NEt3 adsorbed on bare Mo(110) (0.89 intact molecules per nm²) was studied in r2SCAN+rVV10, where its Q_Bader(adsorbate), net equals -0.09 e and its adsorption-induced work function change equals -1.41 eV.
An In atom (bonded to 4 O; 3.92 Å from the defect) at interstitial H (charge +1; as a hydroxyl; nearest metals In at 2.5 Å, In at 2.7 Å, In at 2.7 Å, In at 2.7 Å and Zn at 2.7 Å) in amorphous 2:2:1 indium-gallium-zinc oxide was studied in LAK on r2SCAN geometries (remark: such values missed their lab check, which had only other elements; a learned potential made the glass; includes a lasting rearrangement of the glass), where its C_Q(¹¹⁵In) equals -317 MHz.
Within HSE06 hybrid DFT, extra O atom at an interstitial site near the amorphous HfO₂/amorphous InGaZnO₄ interface (0.5 Å into the amorphous HfO2 from interface 1, bonded to 1 O + 1 Zn at charge +2, bonded to 1 Hf + 1 In + 1 Zn at charge -2) (remark: one site in one model; includes a wider rearrangement of the stack; the defect moves or rebonds away from this site; not converged with the cell's size; its depth differs with its charge; this method missed its lab check) is found to have a disproportionation energy U_eff for 2 D^q → D^(q+1) + D^(q−1), q = -1 of -1.38 eV.
The Mnᵢ defect in c-Si (charge +1, spin 2, about C3v symmetry, nucleus: Si with 4 Si at 2.35 to 2.43 Å and 1 Mn at 2.78 Å, 2.78 Å from the atom with the most spin, mean of 3 alike) was studied in HSE06 hybrid DFT (remark: the isotropic part lacks core polarization), where its isotropic part of the ²⁹Si hyperfine tensor equals -2.67 MHz and its A_dip(²⁹Si) (A∥ = A_iso + 2A_dip) equals -0.48 MHz.
the reaction cyclo[C(C(C)2)CCC(CH3)(O)CHCH]* → cyclo[C(CC)CCC(CH3)(O)CHCH]* + C* on Ru(10-11) was studied in r2SCAN+rVV10//rev-vdW-DF2 (remark: not checked against measurements), where its ΔE_r (each adsorbed species calculated separately) equals -0.84 eV.
A surface Ga atom (bonded to 4 O, and to N of the adsorbate; 2.0 Å below the adsorbate-free surface's top heavy atom) beside intact adsorbed Zr(NMe2)4 on clean amorphous InGaZnO₄ (adsorbate coverage of 0.86 per nm²) was studied in r2SCAN ΔSCF on r2SCAN+rVV10 geometries (remark: its lab check passed, but had no case like this; one small patch, and a learned potential made the glass; partly dissociated, with a bond stretched by over 18%; its calibration, in a metal, may not carry over), where its Ga 2p3/2 core-level binding energy (CLBE, from the surface's pre-adsorption vacuum level, aligned to one measured peak) equals 1123.02 eV.
Within rev-vdW-DF2 on r2SCAN+rVV10 geometries, one Ne atom in amorphous-phase HfSiO₄ (most favorable site in one cell, center to nearest glass atom 2.74 Å before insertion, shortest contact after insertion 2.75 Å for Ne–O) (remark: not checked against measurements; a learned potential made the glass) is found to have an E(host + dissolved gas) − E(host) − E(free gas) of -0.04 eV.
Within LC-ωPBE-D3(BJ)/SMD//B3LYP-D4, the aqueous cleavage of the Si-O bond of SiH-O at a corner of the cage Si4O6, whose other corners bear H (a cluster model of hydrogen silsesquioxane) by HF2⁻ (3 further explicit waters, etchant at 1 mol/L, associative path) (remark: this method missed its lab check; no saddle was found, so a constrained structure stands in for it) is found to have a first transition-state free energy referenced to the reactants at infinite separation (silicon–fluorine bond formation, 25 °C) of 34.2 kJ mol⁻¹.